| Crystal | Space group | Case | Theory | Ionization energy [eV] |
|---|---|---|---|---|
| SrPb2O2Cl2 | C2/m | sheet, 3 layers | r2SCAN+rVV10 | 6.19 |